- Ni8In3Bi (P-6m2): PBE volume 14.5 Å³/atom
- cubic barium titanium oxide (#221), (001) in-plane biaxial strain of -2.4%: PBEsol density 6.374 g/cm³, mean distance to the nearest neighbour 2.115 Å, shortest distance from Ba to its first shell of neighbours 2.741 Å, longest distance from Ba to its first shell of neighbours 2.800 Å, strain normal to the (001) plane 1.773 %; vs lab value: unstrained BaTiO3 (cubic, Pm-3m): density = 6.02 g/cm³